Sc2SiS, (11-20) film, about 7 Å thick ({110} on the underlying cubic axes) by HSE06 hybrid DFT -> calculated electronic band gap 0.00 eV
monoclinic Zn₄SSe₂Te (space group Cm, no. 8), As substitutional on S, on 1 of 4 sublattice sites by r2SCAN meta-GGA -> unit cell dimension a 13.48 Å, cell length b 4.021 Å, cell length c 7.012 Å, mean distance between the dopant and its 4 nearest neighbours 2.388 Å, relative change in volume per atom 0.688 %
zircon-type LaVO₄, W substitutional on vanadium, on 1 of 6 sublattice sites by r2SCAN meta-GGA -> unit cell dimension a 7.487 Å, cell length c 6.598 Å, mean distance between the dopant and its 4 nearest neighbours 1.776 Å, relative change in volume per atom 1.371 %
monoclinic Ti₄Mo (space group P2₁/m, no. 11) by GGA-PBEsol -> lowest zone-centre optic mode frequency (negative when imaginary) 79.72 1/cm
PtAu4Ag (space group Cmc21), (010) surface, 7.4 Å film by GGA-PBEsol (remark: doubtful: the cells may differ in a second way, such as a distortion that only some of them made, so their differences needn't come from the stated change) -> D(E) averaged from about 0.2 eV below to about 0.2 eV above EF 0.351 states/eV per atom
orthorhombic Y₄Pd₃Cu (space group Pmm2, no. 25), neutral vacancy on the Y sublattice (next to 1 Cu and 6 Pd), supercell size: 32 atoms, reference: pure elements by r²SCAN+D3(BJ) -> E_form 3.42 eV
rhombohedral Ge₅Si (space group R32, no. 155), C substitutional on Si, on 1 of 8 sublattice sites by PET-MAD-S 1.6 (machine-learned potential) -> ΔE_sub 2.07 eV
GdCrO₄, film with its surfaces parallel to the (110) planes, ca. 10 Å thick by HSEsol -> magnetic moment 1.33 μ_B/atom
orthorhombic BeSiAs₂ (space group Pmn2₁, no. 31) by SOGGA11 -> elastic Debye temperature θD 427.7 K
tetragonal Pd₂CuAl (100) surface (space group I4/mmm, no. 139), t_film = 12.0 Å by MS0 (remark: doubtful: it includes the strain energy of another functional's geometry) -> surface energy per unit area 1.79 J/m²
orthorhombic Ta₃MoSi₂ (110) surface (space group Fmm2, no. 42), t_film = 6.5 Å by HSE06 hybrid DFT -> D(E) averaged from about 0.2 eV below to about 0.2 eV above EF 0.408 states/eV per atom
orthorhombic MgSiN₂, Mo substitutional on Mg, on 1 of 8 sublattice sites by GGA-PBEsol -> net magnetic moment of the simulation cell (spin only) 2 μB, largest single-site spin moment (m_max) 1.030 μB
tetragonal KGdTe₄ (100) surface (space group P4/nbm, no. 125), t_film = 13.5 Å by GGA-PBEsol -> largest single-site spin moment (m_max) 6.985 μB
triclinic Ti₂TaNb₃ (100) surface (space group P1̄, no. 2), t_film = 10.4 Å by r²SCAN+D3(BJ)-ATM -> surface energy per unit area 2.72 J/m²
ilmenite-type ZnTiO₃, Co substitutional on Zn, on 1 of 8 sublattice sites by OFR2 -> net magnetic moment of the simulation cell (spin only) 3 μB, largest single-site spin moment (m_max) 2.572 μB
CdHgS2 (space group Pna21) by PET-MAD-S 1.6 (machine-learned potential) -> V/N 25.8 Å3/atom